Calculated properties

## rhombohedral molybdenum(IV) sulfide, -1% biaxial strain in the (0001) plane
PBE+D3(BJ) results
static dielectric constant: 13.0
measured: unstrained MoS2 (2H, P63/mmc): static permittivity 15.4 (in the basal plane, infrared reflectivity)

## CdZnTe2 (P-4m2)
DFT-PBE results
remark: doubtful
static dielectric constant: 12.6

## Mg8S5Se3 (P3m1)
DFT-r2SCAN results
static dielectric constant: 6.5

## scandium orthotantalate (P-1), +1.5% uniaxial strain along [100]
DFT-PBEsol results
static dielectric constant: 20.3

## bromellite (beryllia), +3% uniaxial strain along [0001], other dimensions held
DFT-PBEsol results
static dielectric constant: 7.4
measured: unstrained BeO (P63mc): static permittivity 6.4 (298 K, at 10 GHz)

## CsBa2AsBr2 (P-6m2), -0.75% biaxial strain in the (0001) plane
DFT-PBE results
remark: doubtful
static dielectric constant: 12.4

## GaAlCO (P6_3mc)
DFT-PBEsol results
remark: doubtful
static dielectric constant: 23.6

## beta-Zr2N2S, -3% uniaxial strain along [1-100]
DFT (LDA) results
static dielectric constant: 21.9